Calculated properties

PBE gives BaHfAu4Al4 [P4mm] a formation energy from the elements of -0.47 eV per atom.

LAK predicts that monoclinic Hf₂NbNiSi₄ [#6] (remark: doubtful: it includes the strain energy of another functional's geometry) has a formation energy from the elements of -0.44 eV per atom.

r2SCAN predicts that tetragonal NaCuSe [#129] has a formation energy from the elements of -0.72 eV per atom.

PBE predicts that tetragonal InGaSe₂ [#123] has a formation energy from the elements of -0.39 eV per atom.

LDA predicts that trigonal CrFeP₂ [#164] (remark: doubtful: it includes the strain energy of another functional's geometry) has a formation energy from the elements of -0.55 eV per atom.

PBE+U gives orthorhombic Bi₂Co₄O₉ [#55] a formation energy from the elements of -1.40 eV per atom.

PBEsol gives monoclinic Pb₄HgS₄Se [#8] a formation energy from the elements of -0.44 eV per atom.

rSCAN gives cubic Ba₂ZnTeO₆ [#225] (remark: doubtful: it includes the strain energy of another functional's geometry) a formation energy from the elements of -2.22 eV per atom.

optB86b-vdW predicts that monoclinic CoNi₃SiGe₃ [#6] (remark: doubtful: it includes the strain energy of another functional's geometry) has a formation energy from the elements of -0.36 eV per atom.

rVV10 predicts that trigonal Al₄TeSeS₂ [#156] has a formation energy from the elements of -0.73 eV per atom.

PBE gives Na2VO3 [Cmc21] (remark: doubtful: it includes the strain energy of another functional's geometry) a formation energy from the elements of -2.09 eV per atom.

revPBE predicts that orthorhombic RbCaI₃ [#62] (remark: doubtful: it includes the strain energy of another functional's geometry) has a formation energy from the elements of -1.78 eV per atom.

SevenNet-l3i5+D3(BJ) (machine-learned potential) gives Mg3ZnF8 [Pmmm] a formation energy from the elements of -3.30 eV per atom.

LDA predicts that SnSi3C2Ge2 [P3m1] (remark: doubtful: it includes the strain energy of another functional's geometry) has a formation energy from the elements of 0.21 eV per atom.

PBEsol predicts that LaYSc2O6 [P4/mmm] has a formation energy from the elements of -3.31 eV per atom.

LDA gives tetragonal TaWS₈ [#89] a formation energy from the elements of -0.62 eV per atom.

PBE gives orthorhombic HfTi₂NbN₄ [#25] a formation energy from the elements of -1.56 eV per atom.

r2SCAN+rVV10 predicts that IrWO5 [Amm2] (remark: doubtful: it includes the strain energy of another functional's geometry) has a formation energy from the elements of -1.51 eV per atom.

PET-MAD-S 1.6 (machine-learned potential) predicts that hexagonal MoW₂N₃ [#190] has a formation energy from the elements of -0.27 eV per atom.

revTPSS gives ilmenite-type lithium niobate [#148] a formation energy from the elements of -2.40 eV per atom. In the lab, LiNbO3 (hexagonal, R3c) shows a formation enthalpy of -1365.2 kJ/mol (298 K).

PBE predicts that rhombohedral CoNiC₂O₆ [#148] has a formation energy from the elements of -1.14 eV per atom.

r2SCAN+D3(BJ) predicts that trigonal NbW₂MoS₈ [#156] has a formation energy from the elements of -1.06 eV per atom.

r2SCAN gives monoclinic Sc₅InN₆ [#12] a formation energy from the elements of -1.82 eV per atom.

PBEsol predicts that W3GeSi5 [Cm] has a formation energy from the elements of -0.36 eV per atom.

PBE predicts that cubic HfNi₅ [#216] has a formation energy from the elements of -0.35 eV per atom.

PBEsol predicts that YSc4InN6 [Cm] has a formation energy from the elements of -1.64 eV per atom.

PBE+D3(BJ) gives trigonal AuGaSSe [#164] a formation energy from the elements of -0.14 eV per atom.

PBE+D3(BJ) predicts that trigonal Zn₆As₃BrCl₂ [#157] has a formation energy from the elements of -0.36 eV per atom.

SevenNet-l3i5 (machine-learned potential) gives cubic PtPd [#221] a formation energy from the elements of 0.06 eV per atom.

PBE predicts that monoclinic CdSnSi₂O₇ [#5] (remark: doubtful: it includes the strain energy of another functional's geometry) has a formation energy from the elements of -2.10 eV per atom.

PBEsol gives Rb3RuF6 [I4/mmm] a formation energy from the elements of -2.25 eV per atom.

PBE+U predicts that Sr2CdCr2O7 [C2/c] has a formation energy from the elements of -2.32 eV per atom.